r2SCAN predicts that CrIr5P [P4/mmm] has a permittivity at 633 nm (ε1) of -6.1 and a permittivity at 633 nm (ε2) of 29. r2SCAN gives LaCoGa4 [Pmma] a permittivity at 633 nm (ε1) of 0.68 and a permittivity at 633 nm (ε2) of 32. r2SCAN gives YSc<sub>5</sub>Pt<sub>6</sub> [Cmmm] a permittivity at 633 nm (ε1) of -5.9 and a permittivity at 633 nm (ε2) of 8.2. r2SCAN+rVV10 predicts that AgScSnSe<sub>4</sub> [Imma] has a permittivity at 633 nm (ε1) of 10 and a permittivity at 633 nm (ε2) of 3.8.